First-principles data

- rock-salt lithium chloride (001), film 10.3 angstroms in thickness: DFT-PBEsol ionisation energy 7.07 eV
- Pt3Te2Se4 in C2/m: vdW-DF-C09 (remark: doubtful: it includes the strain energy of another functional's geometry) formation energy from the elements -0.30 eV/atom
- trigonal Au2CuSn3 (10-10) in P-3m1, film 3.7 angstroms in thickness: DFT-PBEsol average nearest-neighbor distance ⟨dNN⟩ 2.648 angstrom, separation of the film's two opposite outermost atomic planes 2.266 angstrom, min. internuclear distance 2.583 angstrom
- hexagonal S4VW in P-6m2, Sb replacing W, 1 out of 4: PBE+D3(BJ) cell length a 3.229 angstrom, unit-cell edge length c 11.72 angstrom, ⟨dNN⟩ (dopant site, 6-fold coordination) 2.544 angstrom, ΔV_atom/V_atom 4.188 %
- monoclinic C2Hf3Si2Zr in Pm: MACE-MPA-0 (machine-learned potential) formation energy from the elements -0.37 eV/atom
- trigonal C2NbSi (11-20) in P3m1, film 8.0 angstroms in thickness: DFT-PBE surface energy 1.89 J/m2
- SnGeSc2Te5 in Cm: PET-MAD-S 1.6 (machine-learned potential) (remark: doubtful: the cell and its end members may not have kept one structure) ΔE_mix vs. Cm Ge2Sc2Te5 and Cm Sn2Sc2Te5 2.922 meV/atom
- trigonal Hg3MgO2S2 in P3m1: r2SCAN+D4 (remark: doubtful: the cell and its end members may not have kept one structure) ΔE_mix vs. P3m1 MgHg3O4 and P3m1 MgHg3S4 86.68 meV/atom
- tetragonal NbO8Ta3 in P4/mmm, Sc replacing Nb, 1 out of 4: DFT-r2SCAN energy of substitution -4.55 eV
- GaInS2, two-dimensional crystal: DFT-r2SCAN (remark: doubtful) ionisation energy 6.77 eV
- germanium (001), 17.1 Å film with H-terminated surfaces: r2SCAN+D3(BJ) theoretical bandgap energy 1.02 eV
- Ta3Nb2Si5 in Immm: DFT-PBEsol V/N 16.6 Å3/atom